Calculated properties

Crystal, Space group, Case, Method, Remark, Result
clean Ru(0001) surface, -, "reaction [C5H5N]* + Ru(PhEt)(Et-chd) → [C5H5N]Ru(PhEt)* + Et-chd (Ru(PhEt)(Et-chd) = (1-ethyl-1,4-cyclohexadiene)(ethylbenzene)ruthenium) at a full inhibitor layer of pyridine (bound by pyridine → pyridine*; 2.5 per nm²), less one molecule per cell,, in-plane cell area 1.57 nm²", r2SCAN+rVV10, not checked against measurements; a spectator ligand has slipped on or left its metal, "ΔE, separated reactants → adsorbed products -1.51 eV"
dissociation of cyclo[C(CH₃)(SiCl₂)CHCHCHCH]* into cyclo[C(CH₃)(SiCl)CHCHCHCH]* and Cl* on Sc/Si-terminated ScSi(010) (c < a < b setting), -, -, harmonic transition-state theory on optB88-vdW//rev-vdW-DF2, the same calculation in rev-vdW-DF2 missed its lab check on barriers, log₁₀ of the forward rate constant k_f (s⁻¹) at 200 °C 10.2; log₁₀ of the forward rate constant k_f (s⁻¹) at 300 °C 10.8; log₁₀ of the forward rate constant k_f (s⁻¹) at 400 °C 11.2
the gas-phase dissociative electron attachment e⁻ + MoCp(CO)2(NO) → MoCp(CO)2 + NO⁻, -, -, r2SCAN-D4//ωB97X-D3(BJ), not checked against measurements, thermochemical threshold E_th(0 K) 3.49 eV
a-SiO₂ with an OH site density of 4.1 sites/nm², -, "Mo(CO)6 adsorbed on a full inhibitor layer of HCOOH (bound by HCOOH + OH* → CHO2* + H2O; 4.1 per nm²), 1.45 nm² supercell, gas pressure 10 Pa", transition-state theory on rev-vdW-DF2//r2SCAN+rVV10, not checked against measurements; one patch of a glass that a learned potential made; the slab has a lower form; with estimated vibrations, "log10(equilibrium coverage) of the molecularly adsorbed species at 250 °C, as a fraction of sites and with reactions neglected -9.2"
a-InGaZnO₄ obtained at a quenching rate of 3 K ps⁻¹, -, "Zn atom (neighbours O at 1.96, 2.00, 2.06 and 2.22 Å; H at 1.74 Å; nearest metal In at 2.86 Å; 1.74 Å from the defect) at an O vacancy holding one H (charge -1; as H on metal; the missing O was bonded to 2 Ga and 1 Zn; nearest metals Zn at 1.4 Å, Ga at 1.4 Å, Ga at 2.0 Å, Zn at 3.4 Å and Zn at 3.7 Å)", r2SCAN ΔSCF, "not checked against measurements; a learned potential made the glass; it may ionize in a larger cell; metals trap two of the electrons, and in HSE06 such forms are almost never as stable as charge +1; without the cell's charged background, about 0.2 eV higher per unit of positive charge", Zn 2p XPS binding energy shift vs. the mean over Zn atoms in the defect-free film -0.43 eV
a free-standing (100) film of 6 cation layers cut from polar orthorhombic (Pca21) Hf0.5Zr0.5O2, -, "polar axis c, Hf and Zr in alternate planes, 1×2 cell, bare, doped with 1 Ti for Hf per 51 Å² cell, dopants in the middle layers", r2SCAN+rVV10, not checked against measurements; the doped film is only metastable; its sign can depend on which middle layer the dopants took, doping-induced change in the work function difference between faces (initially higher vacuum-level face minus initially lower) -0.01 eV
cubic TiC, -, r2SCAN-optimized geometry, HSE06 hybrid DFT, -, ρλ at constant λ 23.6 ×10⁻¹⁶ Ω m²
ion-pair dissociation of gaseous CdH into Cd⁺ and H⁻ by electron impact, -, -, ωB97M-V//ωB97X-D3(BJ), not checked against measurements, thermochemical threshold E_th(0 K) 8.85 eV
an isolated pair of neutral Cu and Ga atoms, -, "lowest electronic state found, the interaction energy over the bare nuclei's repulsion", scalar-relativistic r2SCAN, not checked against measurements, ratio of the interatomic potential to the unscreened nuclear Coulomb repulsion at 0.6 Å 0.0357; ratio of the interatomic potential to the unscreened nuclear Coulomb repulsion at 0.7 Å 0.0244; ratio of the interatomic potential to the unscreened nuclear Coulomb repulsion at 0.8 Å 0.0165; ratio of the interatomic potential to the unscreened nuclear Coulomb repulsion at 0.9 Å 0.0113; ratio of the interatomic potential to the unscreened nuclear Coulomb repulsion at 1 Å 0.00750; ratio of the interatomic potential to the unscreened nuclear Coulomb repulsion at 1.1 Å 0.00495
clean Mo(110) surface, -, "reaction MoO2Cl2 → MoO2Cl* + Cl* at a full inhibitor layer of 1,2,4-triazole (bound by triazole → C2H3N3*; 2.6 per nm²), less one molecule per cell,, 1.54 nm² supercell, gas pressure 10 Pa", transition-state theory on r2SCAN+rVV10, not checked against measurements; an upper limit; with estimated vibrations, "log10(r_net / s⁻¹) per site at 250 °C, competing reactions neglected 4.2; log10(r_net / s⁻¹) per site at 400 °C, competing reactions neglected 4.2; log10(r_net / s⁻¹) per site at 550 °C, competing reactions neglected 4.1"
gas-phase ion-pair formation e⁻ + Mg(OH)(OMe) → Mg(OH)⁺ + OCH3⁻ + e⁻, -, -, CCSD(T)//ωB97X-D3(BJ), not checked against measurements, thermochemical threshold E_th(0 K) 10.01 eV
"amorphous HfO₂ surface with OH groups at a density of 6.7 nm⁻², following the adsorption step Ru(DMBD)(CO)₃ → Ru(DMBD)(CO)₂* + CO", -, "reaction Ru(dmbd)(CO)2* + H2 → RuH(CO)2(dmbd·H)* (and then RuC8H12O2 leaves to the gas), 1.19 nm² supercell, gas pressure 10 Pa", transition-state theory on HSE06-D3(BJ)//r2SCAN+rVV10, not checked against measurements; one patch of a glass that a learned potential made; the precursor's own reaction is doubtful; the saddle may be that of another motion, "log10 of the surface reaction rate constant relative to the adsorbed state, k in s⁻¹, T = 250 °C 4.7"
the aqueous equilibrium [Fe(H2O)6]³⁺ + C3H3N2⁻ ⇌ [Fe(C3H4N2)(OH)(H2O)4]²⁺ + H2O, -, "ligand, in any protonation state: imidazole", ωB97M-V/SMD//B3LYP-D4 with 12 explicit outer waters, this method missed its lab check; the method's mean absolute error on like measurements is 1.8 log units; a structure keeps a stray imaginary mode, log K for binding at 25 °C 17.7; Δ_rG° at 25 °C -101.2 kJ/mol
amorphous In-Ga-Zn-O (In:Ga:Zn = 5:1:3), -, "In atom (neighbours O at 2.06, 2.13, 2.15, 2.17 and 2.20 Å; nearest metal In at 3.19 Å; 2.5 Å from the defect) at interstitial H (charge +1; as a hydroxyl; nearest metals In at 2.5 Å, In at 2.7 Å, Zn at 2.8 Å, In at 2.9 Å and In at 3.0 Å)", r2SCAN meta-GGA, "not checked against measurements; a learned potential made the glass; without the cell's charged background, about 0.2 eV higher per unit of positive charge; with the core hole its sign may differ", "In 1s binding energy shift in the initial-state approximation, relative to the In mean in the pristine film 0.34 eV; defect-induced initial-state shift in the In 1s binding energy of the same atom 0.18 eV"
"clean Si(001)-2×1, strained by +3.0% in its plane", -, "reaction SiHCl3(g) → SiHCl2* + Cl* (dissociative adsorption; the two halves go to the two atoms of one dimer) at whichever two nearby dimer atoms give the lowest path (bare Si and bare Si), 2.51 nm² cell", transition-state theory on r2SCAN+rVV10, this method missed its lab check on barriers; a barrierless path may exist, "base-10 logarithm of the per-site rate (s⁻¹, per free site) of barrier crossing from the gas at 1 Torr and 400 °C 2.4; base-10 logarithm of the per-site rate (s⁻¹, per free site) of barrier crossing from the gas at 1 Torr and 600 °C 2.1; base-10 logarithm of the per-site rate (s⁻¹, per free site) of barrier crossing from the gas at 1 Torr and 800 °C 2.0; base-10 logarithm of the per-site rate (s⁻¹, per free site) of barrier crossing from the gas at 1 Torr and 1000 °C 2.0; log10 of the rate coefficient in s⁻¹ for crossing the barrier out of the adsorbed state at 400 °C 11.0; log10 of the rate coefficient in s⁻¹ for crossing the barrier out of the adsorbed state at 600 °C 11.2"
clean (110) surface of RuAl, -, "surface Ru atom (bonded to 6 Al and 4 Ru, and to O and C of the adsorbate; 0.1 Å above the adsorbate-free surface's top heavy atom) beside reacted Co(CO)3(NO) (split into C2CoNO3 (on Al and Ru) and CO (on Ru)), surface coverage 1.00 nm⁻²", PBEsol ΔSCF on r2SCAN+rVV10 geometries, "its lab check passed, but had no case like this; other products may be lower", ruthenium 3d5/2 core-electron binding energy shift (ΔCEBE) from the same level in the substrate 0.10 eV
"amorphous Si₂N₂O slab bearing NH₂ (1.7 nm⁻²), OH (3.4 nm⁻²) and NH (3.4 nm⁻²)", -, "SiCl4 adsorbed, in-plane cell area 1.18 nm²", r2SCAN+rVV10, one patch of a glass that a learned potential made; the slab has a lower form, closest approach of the molecule's Cl to any surface H atom 2.68 Å; Bader charge of the adsorbate 0.01 e
alpha-AlF₃, No. 167, Ta_Al center, r2SCAN meta-GGA, the spin is unsure, "Ta site-projected magnetic moment inside the PAW augmentation sphere, defect charge 0 1.54 μB; Ta site-projected magnetic moment inside the PAW augmentation sphere, defect charge -1 0.74 μB; Ta site-projected magnetic moment inside the PAW augmentation sphere, defect charge -2 1.36 μB"
3C-GaP, -, "V_Ga center, charge -3, atom: P with 3 Ga at 2.31 to 2.32 Å, 2.1 Å from the defect", PBEsol ΔSCF on r2SCAN geometries, "such values missed their lab check, which had only other elements", P 2p BE shift vs. pristine crystal -1.52 eV
the reaction SiF3N(CH3)2* → N(CH3)2* + SiF3* on Si-terminated Mo3Si(110), -, -, rev-vdW-DF2, not checked against measurements, ΔE_rxn (species adsorbed separately) -0.46 eV
MgO, Fm-3m, "P on O's site, charge 0, spin 1/2, about D3d symmetry, nucleus: P with 6 Mg at 2.31 Å, part of the defect and with the most spin", DD-PBE0 on HSE06 geometries, -, atomic spin population (Voronoi partitioning) 0.607 electrons
gaseous BCl2(NMe2)⁻, -, "doublet, anion of: dichloro(dimethylamino)borane", ωB97X-D3(BJ), the ion is at best metastable, net atomic charge of boron in the Hirshfeld scheme -0.10 e; Hirshfeld net atomic charge on each chlorine -0.28 e; Hirshfeld charge on the NMe2 ligand -0.35 e; Hirshfeld atomic spin population of boron 0.61; Hirshfeld atomic spin population of each Cl 0.10; Hirshfeld spin pop. on NMe2 0.19
a-Al₂O₃ with an OH site density of 7.2 sites/nm², -, "Mo(CO)6 adsorbed on a full inhibitor layer of acetic acid (bound by AcOH + OH* → C2H3O2* + H2O; 5.4 per nm²), less one molecule per cell,, 1.11 nm² supercell, gas pressure 10 Pa", transition-state theory on ωB97M-V//r2SCAN+rVV10, not checked against measurements; one patch of a glass that a learned potential made; the reference layer relaxed to a lower form; the slab has a lower form; with estimated vibrations, "log10(equilibrium coverage) of the molecularly adsorbed species at 250 °C, as a fraction of sites and with reactions neglected -5.7"
Co, No. 225, "N diffusing interstitially, FM, at the highest saddle point for 3D diffusion, N coordinated by 4 Co", RPBE, -, Bader charge on N -0.94 e; nitrogen atomic volume V from Bader partitioning 7.8 Å³; magnetic moment on the N atom 0.07 μB; defect-induced change in the total magnetic moment -3.7 μB